r²SCAN ΔSCF on r²SCAN+rVV10 geometries run on adsorbate-free Cu (111) facet, surface Cu atom (bonded to 9 Cu, and to N of the adsorbate; 0.1 Å above the adsorbate-free surface's top heavy atom) beside intact adsorbed aniline, coverage 1.14 per nm² (remark: its lab check passed, but had no case like this) finished: core-level Cu 2p3/2 binding energy (from the Fermi level, calibrated to one measured line) = 932.54 eV, core-level Cu 2p3/2 binding-energy shift (relative to the substrate's own line) = -0.26 eV, initial-state part of the Cu 2p3/2 shift (relative to the substrate's own line) = -0.25 eV, final-state (screening) part of the Cu 2p3/2 shift (relative to the substrate's own line) = -0.01 eV